Q: What does hybrid DFT (HSE06) give for rhombohedral Na3SbSeS3 (R3m)?
A: The volume per atom is 24.3 A^3/atom.

Task: estimate the DFT (r2SCAN) result for monoclinic Ca4YO(BO3)3 (Cm).
Answer: volume per atom 12.4 A^3/atom

Q: What does DFT (PBEsol) give for monoclinic AuAsTe4 (P2/m)?
A: The volume per atom is 26.1 A^3/atom.

Q: What does DFT (PBEsol) give for Re2Al3Si (P4mm)?
A: The volume per atom is 13.8 A^3/atom.

Q: What does DFT (r2SCAN) give for monoclinic RbBr3 (C2/m)?
A: The volume per atom is 38.3 A^3/atom.

Q: What does r2SCAN+rVV10 give for tetragonal K5(CN2)2(N3) (I4/mmm)?
A: The volume per atom is 17.5 A^3/atom.

Q: What does rev-vdW-DF2 give for orthorhombic K4H3(OH) (Fmm2)?
A: The volume per atom is 19.9 A^3/atom.

Q: What does DFT (r2SCAN) give for cubic ordered YIn0.5Al0.5 (Fm-3m)?
A: The volume per atom is 25.0 A^3/atom.